Formula & Symmetry & Case & Functional & Remark & Result \\
\hline
Ag5In2Sn & Pmmm, orthorhombic & In-site Zn (Zn_In), 12.5% Zn doping & r2SCAN & - & density of states within about 0.4 eV of the Fermi energy 0.294 states/eV per atom \\
cubic ZnTe & - & Zn-site vanadium, 6.25% V doping & revM06 & - & computed E_LUMO − E_HOMO 1.849 eV; total magnetization of the cell 3 Bohr magnetons; largest on-site spin moment 2.727 Bohr magnetons \\
SrCaAg & I4mm, tetragonal & - & WC & - & density of states within about 0.2 eV of the Fermi energy 0.890 states/eV per atom; mean carrier speed at the Fermi energy 4.100 10⁵ m/s \\
Ga5Al3As6Sb2 & Pm, monoclinic & neutral As vacancy (V_As) (site 6 of 6), 32-atom supercell, referenced to the pure elements & AM05 & doubtful: it includes the strain energy of another functional's geometry & defect formation energy 3.2 eV \\
In4GaAs4Sb & Imm2 & - & r2SCAN & - & mean atomic volume 29 Å³/atom \\
scheelite-type YVO4 & I41/a & Sb substituting for Y, 1 in 4 & PBEsol & - & substitution energy E_sub 6.9 eV \\
NbPt2S3Te3 & Cm, monoclinic & - & PET-OMAD-S (machine-learned potential) & doubtful: it includes the strain energy of another functional's geometry & formation enthalpy -0.4 eV atom⁻¹ \\
Ca2LaZn2Ga2 & R-3m, rhombohedral & - & MACE-MPA-0 (machine-learned potential) & - & lowest zone-center optical phonon frequency (negative if imaginary) 49.18 cm^-1 \\
SrAg2SnS3Se & P1, triclinic & Sn-site Bi (Bi_Sn), 1 of 4 replaced & r2SCAN & - & substitution energy E_sub 1.5 eV \\
(010) Mg2TaN3 surface & C2/m, monoclinic & film thickness 4.6 Å & WC & doubtful: it includes the strain energy of another functional's geometry & E_surf 3.6 J/m^2 \\
ZnCN2 & R-3m, rhombohedral & - & PET-MAD-S 1.6+D3(BJ) (machine-learned potential) & without LO-TO splitting & ω_max(Γ) 2021 cm^-1 \\
La2TaNbO8 & P2 & Lu substituting for La (site 1 of 2), 1 in 4 & r²SCAN+rVV10 & doubtful: it includes the strain energy of another functional's geometry & substitution energy E_sub 0.3 eV \\